Calculations on Ti3MoC2N2 in C2 with PET-OMAD-S (machine-learned potential) yield a volume of 9.7 Å3/atom.
With MS-PBEl, we obtain for the (110) face of vanadium monoboride in I4_1/amd (t_film = 6.3 Å) (remark: doubtful: it includes the strain energy of another functional's geometry) a surface energy γ of 3.48 J/m^2.
Calculations on a K atom occupying a Ca lattice site in monoclinic CaGe2O5 (1 of 4 replaced) with r2SCAN+D3(BJ)-ATM yield an energy of substitution of 5.59 eV.
Calculations on RuRhCo3 in Cm with r2SCAN+rVV10 yield a N(E) within ~0.4 eV of EF of 0.974 states/eV per atom, a spin polarization around the Fermi energy of -28.89 % and a maximum local spin moment of 2.069 μ_B.